Calculated properties

[r2SCAN-D4//ωB97X-D3(BJ)] gas-phase dissociative ionization e⁻ + ZnH(NMe2) → ZnH + NMe2⁺ (rearranged) + 2 e⁻ (remark: not checked against measurements): thermochemical reaction threshold ΔE(0 K) = 8.74 eV
[DD-PBE0 on HSE06 geometries] wurtzite aluminum nitride, C_N-Li_Al associate, charge 0, spin 1/2, about Cs symmetry, nucleus: Al with 4 N at 1.86 to 2.04 Å, 3.21 Å from the atom with the most spin, mean of 2 alike (remark: this charge is never the stable one): e²qQ/h of ²⁷Al = 7.85 MHz, site spin magnetisation (Voronoi-cell integration) = 0.016 electrons
[DD-PBE0 on HSE06 geometries] baddeleyite (zirconia), Pt_Zr, charge -3, spin 1/2, about C1 symmetry, nucleus: O with 3 Zr at 2.10 to 2.19 Å and 1 Pt at 2.33 Å, 2.33 Å from the atom with the most spin (remark: this charge is never the stable one): ¹⁷O hyperfine coupling (A_xx + A_yy + A_zz)/3 = -84.5 MHz, anisotropic part b of the ¹⁷O hyperfine interaction (A∥ = a_iso + 2b) = -23.8 MHz, e²qQ/h for ¹⁷O = -1.68 MHz, site spin magnetisation (Voronoi-cell integration) = 0.149 electrons
[r2SCAN+rVV10 on rev-vdW-DF2 geometries] bare Rh(111) surface, ordered monolayer of the phosphonic acid C12H27O3P (R-PO(OH)2 → RPO3* + H2, R = dodecyl), surface density 4.02 molecules per nm², 1 in each cell (remark: not checked against measurements): grafting energy per molecule from the vapour onto the ungrafted surface (favourable when negative) = -2.02 eV, WF of the uncoated surface = 5.24 eV
[PBEsol ΔSCF on r2SCAN+rVV10 geometries] α-cristobalite SiO2(101) with 4.9 Q³ silanols/nm², C atom (bonded to 3 H and C; one of 10 alike) of intact adsorbed Sr(C5Me5)2, surface coverage 0.61 nm⁻² (remark: its lab check passed, but had no case like this; at best metastable, as a reacted form is lower): C 1s core ionization energy (relative to the vacuum level of the surface with no adsorbate, calibrated using one experimental peak) = 289.09 eV
[transition-state theory with Eckart tunneling on ωB97M-V//ωB97X-D3(BJ)] the gas-phase protolysis Pt(CH3)CpF2 + HF → PtCpF3 + CH4 (remark: this method missed its lab check on rates): log₁₀ of the rate coefficient in cm³ molecule⁻¹ s⁻¹ at 100 °C in the high-pressure limit = -43.3, log₁₀ of the rate coefficient in cm³ molecule⁻¹ s⁻¹ at 200 °C in the high-pressure limit = -36.9, log₁₀ of the rate coefficient in cm³ molecule⁻¹ s⁻¹ at 300 °C in the high-pressure limit = -32.6, log₁₀ of the rate coefficient in cm³ molecule⁻¹ s⁻¹ at 400 °C in the high-pressure limit = -29.6
[r2SCAN+rVV10//rev-vdW-DF2] the reaction Al(N(CH3)2)I2* → AlI2* + N(CH3)2* on Al/Cu-terminated θ-CuAl2(101) (remark: this method puts whole depositions too far uphill): reaction energy for separately adsorbed reactants and products = 0.37 eV
[HSE06] monoclinic hafnium oxide [P2_1/c, #14], La_Hf-Zr_Hf associate, charge +2, spin 3/2, about C1 symmetry, nucleus: La with 7 O at 2.34 to 2.42 Å, part of the defect, 4.31 Å from the atom with the most spin (remark: the isotropic part lacks core polarization): isotropic HFCC for lanthanum-139 = 67.6 MHz, ¹³⁹La dipolar hyperfine term A_dip (A∥ = A_iso + 2A_dip) = -10.1 MHz
[a mean-field microkinetic model on RPBE//rev-vdW-DF2 (worse than guessing on published processes)] thermal atomic layer deposition of RuAl on the Al/Ru-terminated RuAl(110) surface with sequential RuCl4 and Al(CH3CH(CH2)CH3)3 pulses, doses: 10 Pa for 2 s then 100 Pa for 10 s, with 5 s purges (remark: this model missed its lab check; the window may not be saturated; growth from the precursor alone may be false): minimum temperature of the ALD window, scanned from 50 to 400 °C = 100 °C
[r2SCAN+rVV10] β-Si3N4(0001) with 6.0 NH2 and 6.0 NH per nm², etch step (*N)2SiF2 + HCl(g) + NH3(g) → (*N)SiClF2 + *NH + NH3(g) (HCl breaking the Si-N back bond, with NH3 as the proton's relay; once the site has reacted with 1 HF; the site also has a dative bond to *NH2), 1.50 nm² cell (remark: other bonds change too; the saddle covers only a later part of the step): zero-point vibrational energy (ZPVE) correction to the barrier height from the adsorbed state = -0.05 eV, ZPE correction to the transition-state energy relative to the separated reactants = 0.20 eV
[DD-PBE0 on HSE06 geometries] θ-alumina, N_O-N_O associate, charge -1, spin 1/2, on the O site with 3 Al at a mean 1.79 Å and the O site with 3 Al at a mean 1.79 Å, about C2h symmetry, nucleus: N with 3 Al at 1.78 to 1.85 Å, part of the defect and with the most spin, mean of 2 alike (remark: this charge is never the stable one): isotropic part of the nitrogen-14 hyperfine tensor = 43.2 MHz, ¹⁴N anisotropic hyperfine constant b (A∥ = a + 2b) = 23.8 MHz, ¹⁴N nuclear quadrupole coupling constant = 2.55 MHz, site spin magnetisation (Voronoi-cell integration) = 0.475 electrons
[r2SCAN ΔSCF] amorphous SiO2 between TiN(001) electrodes with 1.7 more O per nm², Si atom (bonded to 3 O at 1.61 to 1.71 Å and 1 Si at 2.46 Å; 1.5 Å from the defect's centre; 3.0 Å into the amorphous SiO2 from the electrode's outer plane) at an O vacancy (3.9 Å into the amorphous SiO2 from the electrode's outer plane) in a stack (remark: atoms' shifts narrowly missed their lab check; one small model of the interface; the frozen core made Si's shifts 12% too large in test molecules): Si 2p CLS vs. the same atom with the defect absent = -0.75 eV
[LAK on r2SCAN geometries] amorphous In-Zn oxide (In:Zn = 1:3), O atom (bonded to 2 In and 2 Zn; 3.68 Å from the defect) at an O vacancy with one H 3.5 Å away (charge -1; as H on metal; the missing O was bonded to 1 In and 3 Zn; the metals nearest to the vacant site are Zn at 1.5 Å, Zn at 2.0 Å, Zn at 2.1 Å, In at 2.1 Å and In at 3.5 Å) (remark: such values missed their lab check; a learned potential made the glass; it may ionize in a larger cell; metals trap two of the electrons, and in HSE06 such forms are almost never as stable as charge +1; the sign means little, as η is near 1): C_Q(¹⁷O) = -1.82 MHz
[binary-encounter-Bethe (BEB) theory on G0W0 levels//ωB97X-D3(BJ)] gaseous Ag(O2CH), name: (formato)silver (remark: not checked against measurements): total ionization cross section at an incident electron energy of 70 eV = 11.1 Å², total ionization cross section at an incident electron energy of 100 eV = 11.3 Å², total ionization cross section at an incident electron energy of 200 eV = 9.69 Å², total ionization cross section at an incident electron energy of 500 eV = 6.10 Å², total ionization cross section at an incident electron energy of 1000 eV = 3.80 Å²
[DD-PBE0 on r2SCAN+rVV10 geometries] Ba5Zr4O13 [Ccce, #68] (remark: its symmetry isn't settled): computed energy gap = 5.1 eV
[PBEsol on HSE06 geometries] HfZrO4 [Pc], Al on Zr's site next to F on O's site, polar orthorhombic phase, Hf and Zr in alternate (001) planes, charge -1, spin 1/2, on the O site with 1 Hf and 2 Zr at a mean 2.11 Å, about C1 symmetry, nucleus: Hf with 7 O at 2.06 to 2.28 Å, 3.57 Å from the atom with the most spin (remark: hardly checked against measurements for such a metal; the isotropic part lacks core polarization): A_iso(¹⁷⁷Hf) = 5.46 MHz, ¹⁷⁷Hf anisotropic hyperfine parameter b (A∥ = a + 2b) = 0.43 MHz
[transition-state theory on r2SCAN+rVV10] single Mo adatom on Al(111) with Ti in a quarter of its top layer (remark: not checked against measurements; the added element's arrangement is assumed): rate constant k_hop(25 °C) per path, easiest direction = 1.2e+06 s⁻¹, rate constant k_hop(100 °C) per path, easiest direction = 2.4e+07 s⁻¹, rate constant k_hop(250 °C) per path, easiest direction = 7.4e+08 s⁻¹, rate constant k_hop(400 °C) per path, easiest direction = 4.9e+09 s⁻¹
[transition-state theory on RPBE//r2SCAN+rVV10] clean InN(10-10) surface, reaction SiH4(g) → SiH3* + H* (dissociative adsorption; SiH3 goes to the In atom and H to the N atom) at two top atoms that face each other across a trough (bare In and bare N), in-plane supercell area 1.61 nm² (remark: r2SCAN+rVV10 missed its lab check on barriers; a lower path may exist): log10 of the rate in s⁻¹ per unoccupied site for gas-phase reactant at 1 Torr crossing the barrier at 400 °C = -1.0, log10 of the rate in s⁻¹ per unoccupied site for gas-phase reactant at 1 Torr crossing the barrier at 550 °C = -0.2, log10 of the rate in s⁻¹ per unoccupied site for gas-phase reactant at 1 Torr crossing the barrier at 700 °C = 0.4
[ωB97M-V/SMD//B3LYP-D4] the aqueous cleavage of the Sc-O bond of ScF2(H2O)-OSc(OH)2(H2O) (a cluster model of Sc2O3) by H2O2 (keeping its O-O bond), 3 further explicit waters, etchant at 1 mol/L, a path on which the metal first binds the new group (remark: this method missed its lab check; includes the metal's uptake of water; the metal may hold too few waters; forms with a further bridge, which can be much lower, were left out): product-complex free energy at 25 °C, referenced to the free reactants = -69.9 kJ mol⁻¹
[rev-vdW-DF2] single H_Si substitutional defect in the first atomic layer of tetragonal MoSi2(110) with mixed Mo/Si termination, including vacancy formation, with H sitting at the side of the vacancy: signed vertical distance of H above the clean slab's top atoms = 1.19 Å, distance of H from the ideal lattice position = 2.32 Å, nearest-neighbor H–Si distance = 1.76 Å, nearest-neighbor H–Mo distance = 1.88 Å, Bader charge on H = -0.50 e, Δr_max (host atoms) = 0.11 Å
[LAK on r2SCAN geometries] amorphous In-Ga-Zn oxide (In:Ga:Zn = 1:2:1), O atom (bonded to 2 Ga and 1 Zn; 2.80 Å from the defect) at an O vacancy with one H 3.9 Å away (charge -1; as H on metal; the missing O was bonded to 2 Ga and 1 Zn; the metals nearest to the vacant site are Ga at 1.3 Å, Ga at 2.1 Å, In at 2.1 Å, Ga at 3.3 Å and Ga at 3.4 Å) (remark: such values missed their lab check; a learned potential made the glass; metals trap two of the electrons, and in HSE06 such forms are almost never as stable as charge +1): C_Q(¹⁷O) = 5.35 MHz
[HSE06] beta-Ga2O3 [C2/m], Sr on Ga's site, on the 4i site with 6 O neighbours at a mean 2.00 Å, with the pure elements as reservoirs (remark: not checked against measurements): ΔE_f(q = +1) with the Fermi energy at the VBM = 1.76 eV
[r2SCAN on rescaled PBEsol geometries] Co (cobalt) [Fm-3m, #225], unsupported 1.84-nm-thick nanosheet with (110) faces, made, 15-atomic-layer film with current flowing along [001] at 300 K (remark: not checked against measurements; a lower magnetic state may have been missed): ballistic conductance divided by width (G_b/W) = 27.0 G₀/nm, Sharvin conductance per unit cross section G_Sh/A = 1.12 ×10¹⁵ S/m², (G_bal/A)/(G_bal/A)_bulk = 0.892, bulk-normalized conductivity (CRTA, same τ as bulk) = 0.751, majority-spin ballistic conductance fraction G_maj/(G_maj + G_min) = 41 %
[r2SCAN with a full core hole] amorphous In-Ga-Zn oxide (In:Ga:Zn = 2:3:1), O atom (neighbours Ga at 1.90 Å (which has 3 O), In at 2.15 Å (6 O), In at 2.20 Å (5 O); 3.25 Å from the defect) at an O vacancy (charge 0; the missing O was bonded to 2 Ga and 1 Zn; nearest metals Ga at 1.6 Å, Ga at 1.7 Å, Zn at 2.7 Å, Ga at 3.4 Å and Zn at 3.5 Å), 1 eV broadening, energy scale calibrated to ZnO's measured peak (remark: not checked against measurements; a learned potential made the glass): O K-edge σ_abs at peak 1 of 3 = 0.95 Mb, cross section at the 2nd of 3 maxima in the O K-edge NEXAFS = 1.05 Mb, O K-edge absorption cross section at the 3rd of 3 peaks = 0.42 Mb
[LAK with a full core hole on r2SCAN geometries] amorphous Ga-Zn oxide (Ga:Zn = 1:5), O atom (neighbours Zn at 1.98 Å (which has 4 O), Zn at 2.00 Å (4 O), Zn at 2.03 Å (4 O), Zn at 2.04 Å (4 O)), defect-free, quenched sample 4, 1 eV broadening, energy scale calibrated to ZnO's measured peak (remark: not checked against measurements; a learned potential made the glass): O K-edge σ_abs at peak 1 of 4 = 1.34 Mb, cross section at the 2nd of 4 maxima in the O K-edge NEXAFS = 0.85 Mb, O K-edge absorption cross section at the 3rd of 4 peaks = 0.40 Mb, cross section at the 4th of 4 maxima in the O K-edge XANES = 0.40 Mb
[ωB97M(2) with measured sublimation enthalpies] reaction MoCp2Cl2(g) + 4 Zn(C2H5)2(g) → Mo(s) + 2 Zn(C2H5)Cl(g) + 2 Zn(g) + 2 CpH(g) + 6 C2H4(g) + 2 H2(g) (remark: the same calculation in ωB97M-V missed its lab check): ΔH_r at 298 K = 5.02 eV
[RPBE//rev-vdW-DF2] adsorbed (CH3)2NNH2 on Ir(111) with preadsorbed CO at 7.8 per nm², slab cell with a surface area of 1.03 nm² (remark: the same calculation in rev-vdW-DF2 missed its lab check on clean surfaces; the layer rearranges into a higher form than its reference, and a lower one may exist): adsorption energy E_ads (negative = bound) = 1.03 eV, change in E_ads with respect to the pristine surface (positive = less strongly bound) = 1.50 eV
[HSE06] ZrSiO4 [I41/amd], P on Si's site next to interstitial H, charge -1, spin 1/2, about C1 symmetry, nucleus: Zr with 8 O at 2.20 to 2.36 Å, with the most spin (remark: hardly checked against measurements for such a metal; this charge is never the stable one; the orbital term is left out, and may be large; the isotropic part lacks core polarization): axial hyperfine parameter b of ⁹¹Zr (defined by A∥ = a + 2b) = 27.1 MHz
[LAK on r2SCAN geometries] non-crystalline In-Ga oxide of metal composition In:Ga = 1:2, In atom (bonded to 5 O; to 6 O without the defect; 3.23 Å from the defect) at an O vacancy holding two H (charge 0; as two H on metals; the missing O was bonded to 2 Ga; nearest metals Ga at 1.7 Å, Ga at 1.9 Å, Ga at 2.6 Å, In at 3.4 Å and In at 3.5 Å) (remark: such values missed their lab check, which had only other elements; a learned potential made the glass; includes a lasting rearrangement of the glass): C_Q (e²qQ/h) of ¹¹⁵In = 276 MHz
[ωB97M-V/SMD//B3LYP-D4] the aqueous cleavage of the Cd-Te bond of Cd(OH)(H2O)2-TeH (a cluster model of CdTe) by HF, 3 further explicit waters, etchant at 1 mol/L, a path on which the metal first binds the new group (remark: this method missed its lab check; a structure keeps a stray imaginary mode; includes the metal's uptake of water; the metal may hold too few waters): ΔE_elec of the reactant complex vs. separated reactants = -120.6 kJ mol⁻¹, ΔE_elec of TS1 (Cd-F formation) vs. separated reactants = -103.4 kJ mol⁻¹, reaction intermediate electronic energy (bond not yet cleaved, incoming non-water group coordinated to the metal, zero at infinitely separated reactants) = -116.1 kJ mol⁻¹, electronic energy of the second transition state relative to the separated reactants (Cd-O forms and Cd-Te breaks) = -47.1 kJ/mol, electronic energy ΔE of the product complex referenced to the free reactants = -54.5 kJ mol⁻¹
[ωB97M-V/SMD//B3LYP-D4] second transition state in the aqueous cleavage of the Si-O bond of SiF3-OGa(OH)2(H2O) (a cluster model of a silicate of Ga) by HF with H3O⁺, 3 further explicit waters, etchant at 1 mol/L, its parts already together, associative path; at this point: 2 H transfers: bond order (Wiberg) of the Si–O linkage to the departing fragment = 0.71, intrinsic atomic orbital (IAO) charge on the Si center = 2.04 e, leaving O atom charge (IAO) = -0.94 e
[r2SCAN+rVV10] short-circuited V(001)/PbZr0.5Ti0.5O3(001)/V(001) capacitor with a tetragonal P4mm film, 17 cation planes thick, ending in PbO, ordered alloy, bcc V strained to fit the film, single domain, at the interface that the polarization points away from (remark: not checked against measurements; the electrode is strained by up to 5.3%; an interface reacted): areal number density of film O to electrode V contacts = 31.4 per nm², shortest O(film)–V(electrode) distance = 2.00 Å, average length of interfacial contacts between O atoms of the film and V atoms of the electrode = 2.02 Å, areal number density of film Pb to electrode V contacts = 25.2 per nm², shortest Pb(film)–V(electrode) distance = 2.91 Å, average length of interfacial contacts between Pb atoms of the film and V atoms of the electrode = 3.24 Å